DFT results

BaCa₂Mg₂Sn₂ (R-3m, No. 166), (10-11) surface, 13.0 Å film; DFT (PBEsol); surface energy γ: 0.8 J m-2
CdZnTe₂ (R3m, No. 160), Cu substitutional on Zn, 1 in 7; r2SCAN meta-GGA; ΔE_sub: 1.4 eV
NbVMo3 (Cmcm), (001) surface, 8.8 Å film; BEEF-vdW (remark: doubtful: it includes the strain energy of another functional's geometry); surface energy γ: 2.7 J m-2
β-gallium telluride, Zn substitutional on Te, 1 in 16; HSE06+D3(BJ) (remark: doubtful: it includes the strain energy of another functional's geometry); ΔE_sub: 2.9 eV